Simulation summary

At the r2SCAN level, CsY3ThCoNi2C9 (Pmn21) shows a G-modulus of 43 GPa and a Young's modulus of 111 GPa.

According to r²SCAN+rVV10, bilayer GaSe (space group 194) has a normal traction–separation stiffness of 43.1 GPa/nm, a shear stiffness of 11.3 GPa/nm and an interlayer gap measured between outermost atom centers of 3.32 Å.

According to r²SCAN+rVV10, Ba₅Sb₃Br (#193) has a G-modulus of 18 GPa and a Young's modulus of 46 GPa.

According to r²SCAN+rVV10, spinel magnesium orthogermanate (partner: Ag(111), face: (1 1 1)) has a r2SCAN+rVV10 work of adhesion Wad with Ag(111) of 1.02 J/m2, a wetting ratio Wad/2γ with Ag(111) (r²SCAN+rVV10) of 0.43 and an interface energy with Ag(111) (r2SCAN+rVV10) of 2.52 J/m2.

According to r²SCAN+rVV10 with HSE06 band edges, the AlInN₂(010) [wurtzite (10-10)]/hexagonal MoS₂(0001) interface has a valence band offset (AlInN₂ relative to MoS₂) of -0.218 eV and a conduction band offset (AlInN₂ relative to MoS₂) of 0.851 eV.

At the r²SCAN+rVV10 with HSE06 band edges level, the ScF₃(110)/WS₂(0001) interface shows a valence band offset (ScF₃ relative to WS₂) of -6.80 eV and a conduction band offset (ScF₃ relative to WS₂) of 0.493 eV.

According to r2SCAN, a TiAl/BAs(110) Schottky junction has an areal energy density of the interface of 0.742 J/m2.

At the r²SCAN+rVV10 with HSE06 band edges level, the tetragonal HfO₂(101)/hexagonal MoTe₂(0001) interface shows a valence band offset (HfO₂ relative to MoTe₂) of -2.74 eV and a conduction band offset (HfO₂ relative to MoTe₂) of 2.36 eV.

At the r²SCAN+rVV10 level, ScZrCo₂ (#225) (partner: MgO(001)) shows an interfacial adhesion work with MgO(001) computed using r2SCAN+rVV10 of 1.38 J/m2.

According to a dielectric-dependent hybrid+SOC, AgNbO3/CaHfO3 on AgNbO3(001) has a valence band offset (AgNbO₃ relative to CaHfO₃) of 1.17 eV, a calculated bandgap of AgNbO₃ of 2.26 eV and a calculated bandgap of CaHfO₃ of 6.72 eV.

According to r²SCAN+rVV10 with HSE06 band edges, a Fe(110) contact on MgS(100), coincidence cell 2 (remark: this method failed a lab check: a barrier's change between two metals on one substrate) has an n-type SBH of 0.775 eV and a p-type SBH of 3.06 eV.

According to r²SCAN+rVV10, a MgO(100)/As₂Se₃(010) junction has a work of separation of 0.382 J/m2, a shortest distance across the interface of 2.89 Å and a potential step due to the interface dipole of -0.153 eV.